DFT-PBE run on monoclinic GeSi2N4 in Cc, #9, +1% uniaxial strain along [010] finished: atomic volume = 10.4 A^3/atom
GFN1-xTB (tight binding) run on Pb4SSe2Te in Pmm2, at 3 GPa finished: atomic volume = 25.6 A^3/atom
DFT-PBEsol run on rhombohedral Sr3CoIrO6 in R-3c, #167 finished: atomic volume = 13.2 A^3/atom
DFT-r2SCAN run on cubic CoTiF6 in Fm-3m, #225, -4.5% biaxial strain in the (001) plane (remark: not the ground state) finished: atomic volume = 13.5 A^3/atom